Simulation summary

We ran LAK on r2SCAN geometries on an H atom (neighbours Ga at 2.18 Å (which has 4 O); nearest O at 2.31 and 2.44 Å) with the most spin in its sphere at interstitial H (charge 0; as H on metal; nearest metals Ga at 2.2 Å, In at 2.8 Å, Ga at 2.8 Å, Ga at 3.0 Å and Ga at 3.1 Å) in amorphous In-Ga oxide (In:Ga = 1:5) (remark: a learned potential made the glass; the structure isn't a minimum in HSE06; this form is never the stable one in HSE06) and found that its atomic s spin population ρ_s in the PAW sphere is 0.340 electrons.

We ran r2SCAN on an O atom (neighbours Ga at 1.83 Å (which has 3 O), Zn at 1.91 Å (4 O), Zn at 1.95 Å (4 O); 2.39 Å from the defect) at an O vacancy (charge +1; the missing O was bonded to 1 Ga and 3 Zn; nearest metals Ga at 1.7 Å, Zn at 1.8 Å, Zn at 2.8 Å, Zn at 2.8 Å and Zn at 3.1 Å) in Ga-Zn-O in the amorphous phase (Ga:Zn at. ratio 1:5) (remark: a learned potential made the glass; this form is never the stable one in HSE06) and found that its atomic s spin population ρ_s in the PAW sphere is 0.006 electrons and its p spin population ρ_p inside the atom's PAW sphere is 0.052 electrons.

When an In atom (neighbours O at 2.13, 2.16, 2.16 and 2.25 Å; nearest metal In at 3.29 Å; 2.28 Å from the defect) with the most spin in its sphere at an O vacancy (charge +1; the missing O was bonded to 2 In and 1 Ga; nearest metals In at 2.3 Å, In at 2.4 Å, Ga at 2.9 Å, In at 3.0 Å and Zn at 3.4 Å) in amorphous In-Ga-Zn-O (In:Ga:Zn = 2:3:1) is calculated with LAK on r2SCAN geometries (remark: a learned potential made the glass; it may ionize in a larger cell; this form is never the stable one in HSE06), the atomic s spin population ρ_s in the PAW sphere is 0.197 electrons, the p spin population ρ_p inside the atom's PAW sphere is 0.062 electrons and the n_d↑ − n_d↓ in the atom's PAW sphere is -0.006 electrons.

When a Zn atom (neighbours O at 1.93, 2.01, 2.03, 2.11 and 2.38 Å; H at 1.89 Å; nearest metal Zn at 2.76 Å; 1.89 Å from the defect) at interstitial H (charge 0; as H on metal; nearest metals Zn at 1.8 Å, Zn at 1.9 Å, Zn at 2.4 Å, In at 2.6 Å and In at 2.9 Å) in amorphous In-Zn oxide (In:Zn = 2:1) is calculated with LAK on r2SCAN geometries (remark: a learned potential made the glass; the structure isn't a minimum in HSE06; this form is never the stable one in HSE06), the atomic s spin population ρ_s in the PAW sphere is -0.007 electrons, the p spin population ρ_p inside the atom's PAW sphere is -0.002 electrons and the n_d↑ − n_d↓ in the atom's PAW sphere is 0.056 electrons.

We ran r2SCAN on an H atom (neighbours Zn at 1.79 Å (which has 4 O); nearest O at 2.00 and 2.31 Å) with the most spin in its sphere at interstitial H (charge 0; as H on metal; nearest metals Zn at 1.8 Å, Ga at 2.3 Å, Zn at 2.4 Å, Ga at 2.5 Å and Ga at 3.3 Å) in amorphous InGaZnO4 generated with a cooling rate of 270 K/ps (remark: a learned potential made the glass; the structure isn't a minimum in HSE06; this form is never the stable one in HSE06) and found that its atomic s spin population ρ_s in the PAW sphere is 0.259 electrons.

When an In atom (neighbours O at 2.03, 2.19, 2.24, 2.31 and 2.39 Å; nearest metal Ga at 3.26 Å; 1.79 Å from the defect) at an O vacancy holding one H (charge 0; as H on metal; the missing O was bonded to 3 In and 1 Ga; nearest metals In at 1.8 Å, In at 1.9 Å, In at 2.5 Å, In at 3.3 Å and In at 3.4 Å) in amorphous In-Ga-Zn oxide (In:Ga:Zn = 4:1:1) is calculated with HSE06 on r2SCAN geometries (remark: a learned potential made the glass; it may ionize in a larger cell; this form is never the stable one in HSE06), the atomic s spin population ρ_s in the PAW sphere is 0.061 electrons, the p spin population ρ_p inside the atom's PAW sphere is 0.041 electrons and the n_d↑ − n_d↓ in the atom's PAW sphere is 0.008 electrons.

When an O atom (neighbours Ga at 1.87 Å (which has 4 O), Ga at 1.93 Å (3 O), Zn at 1.96 Å (4 O), In at 2.64 Å (5 O); 2.91 Å from the defect) at an O vacancy (charge +1; the missing O was bonded to 1 In and 2 Ga; nearest metals Ga at 1.8 Å, Ga at 2.3 Å, In at 3.3 Å, In at 3.3 Å and Ga at 3.5 Å) in amorphous In-Ga-Zn-O (In:Ga:Zn = 1:2:1) is calculated with r2SCAN (remark: a learned potential made the glass; this form is never the stable one in HSE06), the atomic s spin population ρ_s in the PAW sphere is 0.009 electrons and the p spin population ρ_p inside the atom's PAW sphere is 0.051 electrons.

We ran HSE06 on r2SCAN geometries on an O atom (neighbours Ga at 1.79 Å (which has 3 O), Ga at 1.83 Å (4 O), Zn at 2.10 Å (5 O); 3.11 Å from the defect) at an O vacancy (charge +1; the missing O was bonded to 1 Ga and 3 Zn; nearest metals Zn at 2.1 Å, Zn at 2.2 Å, Zn at 2.5 Å, Ga at 2.5 Å and Ga at 3.1 Å) in amorphous In-Ga-Zn-O (In:Ga:Zn = 1:3:6) (remark: a learned potential made the glass; this form is never the stable one in HSE06) and found that its atomic s spin population ρ_s in the PAW sphere is 0.006 electrons and its p spin population ρ_p inside the atom's PAW sphere is 0.062 electrons.

When a Ga atom (neighbours O at 1.83, 1.84 and 1.89 Å; nearest metal Ga at 3.02 Å; 1.77 Å from the defect) with the most spin in its sphere at an O vacancy (charge +1; the missing O was bonded to 3 Ga; nearest metals Ga at 1.8 Å, Ga at 2.5 Å, Ga at 2.7 Å, In at 3.0 Å and Ga at 3.3 Å) in amorphous In-Ga oxide (In:Ga = 1:1) is calculated with HSE06 on r2SCAN geometries (remark: a learned potential made the glass; it may ionize in a larger cell; this form is never the stable one in HSE06), the atomic s spin population ρ_s in the PAW sphere is 0.118 electrons, the p spin population ρ_p inside the atom's PAW sphere is 0.101 electrons and the n_d↑ − n_d↓ in the atom's PAW sphere is 0.008 electrons.

We ran r2SCAN on an O atom (neighbours Zn at 1.98 Å (which has 4 O), In at 2.17 Å (5 O), In at 2.19 Å (5 O), In at 2.47 Å (6 O); 2.48 Å from the defect) at interstitial H (charge 0; as H on metal; nearest metals Zn at 1.7 Å, In at 2.2 Å, In at 2.8 Å, In at 3.0 Å and Ga at 3.2 Å) in amorphous In-Ga-Zn-O (In:Ga:Zn = 10:1:1) (remark: a learned potential made the glass; the structure isn't a minimum in HSE06; this form is never the stable one in HSE06) and found that its atomic s spin population ρ_s in the PAW sphere is 0.004 electrons and its p spin population ρ_p inside the atom's PAW sphere is 0.100 electrons.

When an O atom (neighbours Ga at 1.87 Å (which has 3 O), Zn at 1.95 Å (4 O), Zn at 2.07 Å (4 O), In at 2.31 Å (6 O); 3.16 Å from the defect) at an O vacancy (charge +1; the missing O was bonded to 1 Ga and 2 Zn; nearest metals Ga at 1.8 Å, Zn at 2.0 Å, Zn at 2.4 Å, Zn at 3.5 Å and Zn at 3.7 Å) in amorphous In-Ga-Zn-O (In:Ga:Zn = 1:1:2) is calculated with r2SCAN (remark: a learned potential made the glass; this form is never the stable one in HSE06), the atomic s spin population ρ_s in the PAW sphere is 0.005 electrons and the p spin population ρ_p inside the atom's PAW sphere is 0.051 electrons.

We ran HSE06 on r2SCAN geometries on an O atom (neighbours Ga at 1.79 Å (which has 3 O), Zn at 2.01 Å (4 O), In at 2.16 Å (6 O); 3.21 Å from the defect) at an O vacancy (charge +1; the missing O was bonded to 2 In, 1 Ga and 1 Zn; nearest metals Ga at 2.1 Å, In at 2.2 Å, In at 2.5 Å, Zn at 2.5 Å and In at 3.5 Å) in amorphous In-Ga-Zn oxide (In:Ga:Zn = 5:1:3) (remark: a learned potential made the glass; the structure isn't a minimum in HSE06; it may ionize in a larger cell; this form is never the stable one in HSE06) and found that its atomic s spin population ρ_s in the PAW sphere is 0.004 electrons and its p spin population ρ_p inside the atom's PAW sphere is 0.035 electrons.